DFT results

formula, case, theory, remark, result
amorphous InGaZnO₄ (a-InGaZnO₄), "O atom (bonded to 1 In, 1 Ga and 2 Zn at 1.82 to 2.43 Å), pristine, quenched model 3", DFT (r2SCAN), such values missed their lab check; a learned potential made the glass, ¹⁷O QCC (C_Q) 3.95 MHz; electric field gradient asymmetry parameter 0.68
amorphous In-Ga-Zn oxide (In:Ga:Zn = 5:1:3), "O atom (bonded to 2 In, 1 Ga and 1 Zn; 2.79 Å from the defect) at interstitial H (charge -1; as a hydroxyl; nearest metals Zn at 2.4 Å, Zn at 2.4 Å, In at 2.7 Å, In at 2.7 Å and Ga at 2.7 Å)", HSE06 on r2SCAN geometries, "such values missed their lab check; a learned potential made the glass; it may ionize in a larger cell; metals trap two of the electrons, and in HSE06 such forms are almost never as stable as charge +1; the sign means little, as η is near 1", ¹⁷O QCC (C_Q) -1.55 MHz
amorphous indium zinc oxide with an atomic In:Zn ratio of 1:2, "O atom (bonded to 2 In and 2 Zn; 3.22 Å from the defect) at interstitial H (charge -1; as a hydroxyl; nearest metals Zn at 2.5 Å, Zn at 2.5 Å, Zn at 2.7 Å, In at 2.9 Å and Zn at 3.1 Å)", LAK on r2SCAN geometries, "such values missed their lab check; a learned potential made the glass; it may ionize in a larger cell; metals trap two of the electrons, and in HSE06 such forms are almost never as stable as charge +1; includes a lasting rearrangement of the glass", ¹⁷O QCC (C_Q) -2.11 MHz
amorphous 3:1:2 indium-gallium-zinc oxide, "O atom (bonded to 1 Ga and 3 Zn; 3.61 Å from the defect) at interstitial H (charge -1; as a hydroxyl; nearest metals In at 2.4 Å, In at 2.5 Å, Ga at 2.6 Å, Zn at 2.7 Å and Zn at 2.8 Å)", HSE06 on r2SCAN geometries, "such values missed their lab check; a learned potential made the glass; metals trap two of the electrons, and in HSE06 such forms are almost never as stable as charge +1", ¹⁷O QCC (C_Q) -3.78 MHz
amorphous 4:1:1 indium-gallium-zinc oxide, "O atom (bonded to 4 In; 2.82 Å from the defect) at an O vacancy (charge +2; the missing O was bonded to 3 In and 1 Ga; nearest metals In at 2.2 Å, Ga at 2.2 Å, In at 2.4 Å, In at 2.7 Å and Zn at 3.0 Å)", LAK on r2SCAN geometries, such values missed their lab check; a learned potential made the glass; includes a lasting rearrangement of the glass, ¹⁷O QCC (C_Q) 3.69 MHz
amorphous In-Ga-Zn oxide (In:Ga:Zn = 4:2:3), "O atom (bonded to 2 In and 2 Zn; 3.18 Å from the defect) at an O vacancy (charge +2; the missing O was bonded to 2 In, 1 Ga and 1 Zn; nearest metals Zn at 1.8 Å, Ga at 2.5 Å, In at 2.6 Å, In at 2.7 Å and Zn at 3.5 Å)", LAK on r2SCAN geometries, such values missed their lab check; a learned potential made the glass; the structure isn't a minimum in HSE06, ¹⁷O QCC (C_Q) -3.92 MHz
amorphous 1:1:4 indium-gallium-zinc oxide, "O atom (bonded to 1 Ga and 3 Zn; 2.90 Å from the defect) at interstitial H (charge -1; as a hydroxyl; nearest metals Zn at 2.5 Å, Zn at 2.6 Å, In at 2.7 Å, In at 2.8 Å and Zn at 2.9 Å)", HSE06 on r2SCAN geometries, "such values missed their lab check; a learned potential made the glass; it may ionize in a larger cell; metals trap two of the electrons, and in HSE06 such forms are almost never as stable as charge +1", ¹⁷O QCC (C_Q) 2.62 MHz
amorphous In-Ga oxide (In:Ga = 1:2), "O atom (bonded to 2 In and 2 Ga at 1.94 to 2.21 Å), defect-free, quenched sample 1", DFT (r2SCAN), such values missed their lab check; a learned potential made the glass, ¹⁷O QCC (C_Q) 1.82 MHz; electric field gradient asymmetry parameter 0.19
amorphous 3:1:1 indium-gallium-zinc oxide, "O atom (bonded to 3 In and 1 Zn; 3.03 Å from the defect) at an O vacancy holding one H (charge +1; as H on metal; the missing O was bonded to 2 In, 1 Ga and 1 Zn; nearest metals Ga at 1.9 Å, In at 2.4 Å, In at 2.5 Å, Zn at 2.6 Å and In at 3.4 Å)", HSE06 on r2SCAN geometries, such values missed their lab check; a learned potential made the glass, ¹⁷O QCC (C_Q) -2.56 MHz
amorphous Ga-Zn oxide (Ga:Zn = 5:1), "O atom (bonded to 3 Ga; 2.69 Å from the defect) at an O vacancy holding one H (charge +1; as H on metal; the missing O was bonded to 2 Ga and 2 Zn; nearest metals Ga at 1.9 Å, Zn at 2.0 Å, Zn at 2.3 Å, Ga at 2.4 Å and Ga at 3.2 Å)", DFT (r2SCAN), such values missed their lab check; a learned potential made the glass, ¹⁷O QCC (C_Q) 6.39 MHz; electric field gradient asymmetry parameter 0.08
amorphous 2:3:1 indium-gallium-zinc oxide, "O atom (bonded to 3 In and 1 Zn; 3.89 Å from the defect) at interstitial H (charge +1; as a hydroxyl; nearest metals Ga at 2.6 Å, In at 2.6 Å, Ga at 2.7 Å, In at 2.8 Å and In at 3.0 Å)", HSE06 on r2SCAN geometries, such values missed their lab check; a learned potential made the glass, ¹⁷O QCC (C_Q) 1.96 MHz
amorphous indium gallium oxide with an atomic In:Ga ratio of 1:1, "O atom (bonded to 2 In and 1 Ga at 1.90 to 2.12 Å), pristine, quenched model 1", r2SCAN with semicore states, such values missed their lab check; a learned potential made the glass, ¹⁷O QCC (C_Q) 4.56 MHz